Computed values

Q: What does r2SCAN meta-GGA give for RbFe2Ni3As2 [R-3m]?
A: The largest atom-resolved magnetic moment is 3.16 μB, the μ0M is 0.00 T, the magnitude of the spin polarization at the Fermi level is 0.0 % and the energetic preference for ferromagnetism over the lowest-lying alternative ordering is -7 meV per magnetic atom.

Task: estimate the r2SCAN+rVV10 result for AlPO4 [Fddd].
Answer: E_form -2.84 eV/atom
Experimentally, AlPO4 (phase not stated) has a formation enthalpy of -1733.8 kJ/mol (single crystal, 298 K).

Q: What does r2SCAN+rVV10 give for NaMn2AlO6 [C2/m]?
A: The E_form is -2.35 eV/atom.

Task: estimate the r2SCAN meta-GGA result for ScPtB2 [Pnma].
Answer: E_form -0.75 eV/atom